| compound | symmetry | method | result |
|---|---|---|---|
| Y3O3S | R-3, #148 | r2SCAN | ab-plane effective electron mass 0.57 mₑ; c-axis electron effective mass 0.78 mₑ |
| VSbO4 (vanadium antimonate) | P2_1/c, #14 | r2SCAN | c-axis electron effective mass 3.0 mₑ; electron effective mass along b 7.1 mₑ |
| SrIn2P2 | P21/m | r2SCAN+rVV10 | electron effective mass along b 0.13 mₑ; electron effective mass perpendicular to the bc plane 0.39 mₑ; c-axis electron effective mass 3.7 mₑ |
| CuRb2Br2Cl2 | Cmce, #64 | r2SCAN+rVV10 | electron effective mass along b 3.3 mₑ; c-axis electron effective mass 3.3 mₑ |